Calculated properties

The Cu-F pair (Cu on Ru's site and F off-centre on a vacant Ru site) in Ru (P63/mmc) (96-site supercell, 3.44 Å apart, on lattice sites 3.79 Å apart, sharing 2 host neighbours, F beside 3 Ru) was studied in r2SCAN (remark: this method missed its lab check on indium's pairs in Cu and Ag; may include binding to the vacancy beside F), where its binding energy of the complex (positive if association is favoured) equals 0.003 eV.

The band of the antisymmetric C-H stretch of CH3 bonded to C (7 modes per cell) at the reacting site after the step Hf(NEtMe)4 → Hf(NEtMe)3* + NEtMe* on bare p(2x2) Ge(100) slab with buckled Ge–Ge dimers (simulation cell of 1.3 nm²) was studied in r2SCAN+rVV10 (remark: the product may have lower forms), where its harmonic band position averaged over modes with intensities as weights equals 3094 cm⁻¹, its Morse-estimated fundamental ν01 equals 2965 cm⁻¹ and its harmonic frequency with H replaced by D equals 2291 cm⁻¹.